Simulation summary

With r2SCAN on r2SCAN+rVV10 geometries, we obtain for a P-3m1 hexagonal La₂O₃ (10-11) film, free-standing, 6 cation layers (indexed on a 3.9 × 3.9 × 6.1 Å cell, 2×1 cell, with 3 H2O taken up on each face per 55 Å² cell) (remark: not checked against measurements) an energy referenced to the bulk hexagonal (P-3m1) phase and gaseous H₂O at 0 K of -116.2 meV per cation.